Simulation summary

Q: What does r2SCAN give for Ba2AgAu4Si3 in P-4m2?
A: The ε″ (interband, 0.5 eV) is 68, the ε″ (interband, 0.75 eV) is 30, the ε″ (interband, 1 eV) is 20, the ε″ (interband, 1.25 eV) is 17, the ε″ (interband, 1.5 eV) is 15 and the ε″ (interband, 2 eV) is 18.

Task: estimate the r2SCAN result for CaPtGeSi in Cmcm.
Answer: average Bader charge of Ca 1.42 e, average Bader charge of Pt -1.98 e, average Bader charge of Ge -0.55 e and average Bader charge of Si 1.10 e

Task: estimate the r2SCAN result for LiY2Ti2O5S2 in Immm.
Answer: Ti atomic magnetic moment μ(Ti) 0.27 μ_B

Task: estimate the r2SCAN+rVV10 result for CsCuMnSe2 in Cmme.
Answer: hole effective mass along the a axis 1.4 m0, c-axis hole effective mass 2.2 m0 and hole effective mass along b 4.9 m0